MS1 gives Ni<sub>Al</sub> in pseudobrookite-type Al<sub>2</sub>TiO<sub>5</sub> (12.5% Ni doping) (remark: doubtful: the result may owe much to the strain of another method's geometry) a largest single-site spin moment (m<sub>max</sub>) of 0.908 Bohr magnetons. PET-OMAD-S (machine-learned potential) gives neutral Va<sub>Zr</sub> (site 2 of 2) in hafnium zirconium carbide Hf<sub>4</sub>Zr<sub>3</sub>C<sub>7</sub> in #166 (42-atom supercell, referenced to the pure elements) an energy of formation of 9.4 eV. r2SCAN+rVV10 predicts that a two-dimensional (2D) nanosheet of ordered HfS<sub>1.6</sub>Se<sub>0.4</sub> in #12 (layer number N = 1) has a cleavage energy E<sub>cl</sub> of 0.3 J m-2. HSE06 gives MgCdZnSe3 in Imm2 a computed min. direct gap of 2.280 eV. r2SCAN predicts that a (11-20)-oriented β-NaN<sub>3</sub> surface (10.9 Å thick film) has an E<sub>surf</sub> of 0.3 J m-2. AM05 predicts that VMoSi<sub>2</sub>Ge<sub>2</sub> in #39 (remark: doubtful: it includes the strain energy of another functional's geometry) has a VMoGe<sub>4</sub>–VMoSi<sub>4</sub> mixing energy (Cmme endmembers as reference) of 25.32 meV/atom. r2SCAN gives ordered Hf<sub>0.75</sub>Zr<sub>1.25</sub>Au<sub>2</sub>In in #38 an atomic volume of 20 Å³/atom. PBEsol predicts that Cs substituting for Sr (6-fold site) in Sr2RuAgO6 in R3 (1 in 8) has a computed gap between the highest occupied and lowest unoccupied levels of 0.000 eV. PBEsol gives Au<sub>7</sub>Bi intermetallic in #225 a DOS near E<sub>F</sub> (about ±0.4 eV) of 0.338 states/eV per atom. PBEsol predicts that Ge substituting for Ta in KTaO3 in Pm-3m (1 in 7) has a ΔE<sub>sub</sub> of 6.6 eV. vdW-DF3-opt1 predicts that CaAuBi intermetallic in #166 has a DOS near E<sub>F</sub> (about ±0.4 eV) of 0.213 states/eV per atom. LDA gives Co<sub>6</sub>AlAgCu<sub>6</sub> intermetallic in #6 a DOS near E<sub>F</sub> (about ±0.4 eV) of 0.755 states/eV per atom, a spin polarisation near the Fermi level of -46.35 % and a largest single-site spin moment (m<sub>max</sub>) of 1.604 Bohr magnetons. TM gives a thin (001)-oriented layer of MoIr<sub>2</sub> intermetallic (approximately 11 Å in thickness, {0001}-oriented with respect to the parent hexagonal axes) a work function Φ of 5.1 eV. r2SCAN gives neutral N<sub>i</sub> in AlB2-type VB<sub>2</sub> in #191 (in the boron-rich limit, using a cell of 24 atoms) an energy of formation of 5.1 eV. HSE06 predicts that Pt substituting for Nb (next to 2 Au and 12 Nb) in Nb3Au2 in I4/mmm (1 in 15) has a DOS near E<sub>F</sub> (about ±0.4 eV) of 0.544 states/eV per atom. HSE06 predicts that the (10-10) surface of YCu3Ga2 in P63/mmc (10.6 Å film) has a work function Φ of 4.2 eV. r2SCAN gives the magnesium silver indium selenide MgAgInSe<sub>3</sub> in #8 an electron effective mass m* of 0.13 mₑ. r2SCAN+D3(BJ)-ATM gives Sc<sub>Cd</sub> in chalcopyrite CdGeAs<sub>2</sub> in #122 (1/10 substitution) a ΔE<sub>sub</sub> of -0.7 eV. PBEsol predicts that the (001) surface of SrCrO4 in I41/a (9.2 Å film) has an E<sub>surf</sub> of 0.4 J m-2. PBEsol predicts that P<sub>O</sub> (site 4 of 4) in barium strontium oxide Ba<sub>3</sub>Sr<sub>4</sub>O<sub>7</sub> in #71 (1/14 substitution) (remark: doubtful) has a computed widest band gap in the vicinity of the Fermi level of 1.147 eV. HSE06+BSE gives ordered Mg<sub>0.5</sub>Zn<sub>0.5</sub>Al<sub>2</sub>O<sub>4</sub> in #38 a lowest direct exciton binding energy of 0.634 eV, a first bright exciton energy E<sub>X</sub> of 5.547 eV and a refractive index at 589 nm including excitonic effects of 1.854. HSE06 predicts that a (100)-oriented orthorhombic BeSiN<sub>2</sub> surface (12.4 Å thick film) has a computed electronic band gap of 3.8 eV. PBEsol predicts that Cr substituting for Mn in TaNbMoMn in P4mm (1 in 8) has a ΔE<sub>sub</sub> of 0.3 eV. PET-OMAD-S+D3(BJ) (machine-learned potential) predicts that ZrPtSSe<sub>3</sub> in #6 has a minimum optical phonon frequency ω<sub>min</sub> at the Γ point (imaginary modes negative) of 80.91 cm^-1.